Computed values

Crystal  Symmetry  System  Method  Calculated band gap [eV]
hexagonal KLaO2  P63/mmc  keeping the KYO2 lattice  DFT-r2SCAN  3.79
tetragonal Hf2SnGeO8  I-4m2  shear strain of +2.25% between the [110] and [001] directions  DFT-HSE06  4.98
monoclinic Sn4H8N2S2  C2/c  +2% (001) biaxial strain  DFT-HSE06  2.62
trigonal Ti2CoPd2Si4  P-3m1  uniaxial strain ε = +1.6% along [11-20]  LDA (VWN)  0.00